Sb4O4TeS (Cmmm); r²SCAN (remark: without LO-TO splitting); highest zone-center phonon frequency 435 cm-1
AuCoBa2N (P4/mmm); HSE (remark: without LO-TO splitting); highest zone-center phonon frequency 756 cm-1
Cd2HgZnTe4 (R3m); PET-MAD-S 1.6 (machine-learned potential) (remark: without LO-TO splitting); highest zone-center phonon frequency 182 cm-1
α-Ti (P63/mmc), +2.4% biaxial strain in the (10-10) plane; HSE (remark: without LO-TO splitting); highest zone-center phonon frequency 178 cm-1
MgSc3N (Pm-3m); HSE (remark: without LO-TO splitting); highest zone-center phonon frequency 392 cm-1
IrNaS2 (R-3m); r²SCAN (remark: without LO-TO splitting); highest zone-center phonon frequency 346 cm-1
ZnRuSrH6 (R3m), cell parameters taken from SrRuCdH6; GGA-PBEsol (remark: without LO-TO splitting); highest zone-center phonon frequency 1869 cm-1
B2 GaCo, +1% [001] uniaxial strain; SG4 (remark: without LO-TO splitting); highest zone-center phonon frequency 249 cm-1
half-Heusler TiIrAs (F-43m); r²SCAN (remark: without LO-TO splitting); highest zone-center phonon frequency 259 cm-1
ordered In0.5Ga0.5P0.25As0.75 (R3m); r²SCAN (remark: without LO-TO splitting); highest zone-center phonon frequency 328 cm-1
Al8HfSc3 (P3m1); MACE-MPA-0 (machine-learned potential) (remark: without LO-TO splitting); highest zone-center phonon frequency 426 cm-1
HfSn4S6Se4 (P3m1), -1.5% biaxial strain in the (0001) plane; r2SCAN+D3(BJ) (remark: without LO-TO splitting); highest zone-center phonon frequency 363 cm-1
NiSi2 (Fm-3m), shear strain of +6.75% between the [110] and [001] directions; r²SCAN (remark: without LO-TO splitting); highest zone-center phonon frequency 358 cm-1
Sn2Rh (Fm-3m), biaxial ε∥ = +2%, (001) plane; rev-vdW-DF2 (remark: without LO-TO splitting); highest zone-center phonon frequency 141 cm-1
RhRbF6 (R-3m); GGA-PBEsol (remark: without LO-TO splitting); highest zone-center phonon frequency 635 cm-1
MgO2 (Pa-3), -4.5% biaxial strain in the (001) plane, other dimensions held; HSE (remark: without LO-TO splitting); highest zone-center phonon frequency 1033 cm-1